DFT results

1. GdOBr (space group P4/nmm): r2SCAN+rVV10 (remark: without scattering by spins) lattice thermal conductivity along the a axis at 300 K from the Boltzmann transport equation with r2SCAN 9.61 W/(m K), component of the lattice thermal conductivity tensor along b at 300 K (DFT-r2SCAN, BTE) 9.61 W/(m K), lattice contribution to the c-axis thermal conductivity at 300 K from Boltzmann transport theory at the r2SCAN level 1.19 W/(m K), direction-averaged phonon thermal conductivity of the isotopically pure crystal at 300 K from the Boltzmann transport equation with r2SCAN 6.88 W/(m K), lattice thermal conductivity along the most conductive direction at 300 K (BTE, r2SCAN) 9.61 W/(m K)
2. stannite Cu2HgGeS4 (space group I-42m): r2SCAN meta-GGA lattice thermal conductivity along the a axis at 300 K from the Boltzmann transport equation with r2SCAN 2.12 W/(m K), component of the lattice thermal conductivity tensor along b at 300 K (DFT-r2SCAN, BTE) 2.12 W/(m K), lattice contribution to the c-axis thermal conductivity at 300 K from Boltzmann transport theory at the r2SCAN level 1.14 W/(m K), phonon mean-free-path at a normalised accumulated thermal conductivity of 0.5 at 300 K (Peierls–Boltzmann equation, r²SCAN) 52.6 nm, direction-averaged phonon thermal conductivity of the isotopically pure crystal at 300 K from the Boltzmann transport equation with r2SCAN 1.80 W/(m K), 4-phonon to total scattering rate ratio for heat-carrying modes (phonon BTE, r2SCAN, 300 K) 28.2 %